DFT-PBEsol gives Sc2RhZn3 (R-3m) a basal-plane ρλ of 10.32 10⁻¹⁶ Ω m², a c-axis resistivity scaling figure of merit (ρ0λ) of 12.12 10⁻¹⁶ Ω m², a Poisson's ratio (Voigt–Reuss–Hill average) of 0.307, an isotropic aggregate VP of 5.269 km/s, a transverse elastic wave velocity in the polycrystal of 2.781 km/s and a Debye characteristic temperature from elastic data of 368.2 K. DFT (LDA) predicts that B20 cobalt monogermanide (P213) has a wavenumber of the lowest-lying optical phonon at the Brillouin zone centre (negative if imaginary) of 148.9 1/cm.